Simulation summary

orthorhombic carbon dioxide (Pbcn, No. 60), at 1 GPa | HSE06+D3 | computed band gap: 8.41 eV
triclinic C32H22CuN8O4S4 (P1, No. 1), at 4 GPa | HSE06+D3(BJ) (remark: doubtful: the cell isn't fully relaxed) | computed band gap: 1.64 eV
Y3NiCd2 (P-3m1) | PBEsol+DMFT | computed band gap: 0.00 eV
Pd4Cu3Sn2 (C2/m), +2% biaxial strain in the (100) plane | r²SCAN+D3(BJ)-ATM | computed band gap: 0.00 eV